First-principles data

## tetragonal Pt4Co5 [I4/mmm, no. 139]
r²SCAN results
formation energy from the elements: -0.13 eV atom⁻¹

## Pb3SnSeTe2S [Pmm2], -1.6% biaxial strain in the (001) plane
r²SCAN results
⟨σ∥⟩ (tension positive): -1.582 GPa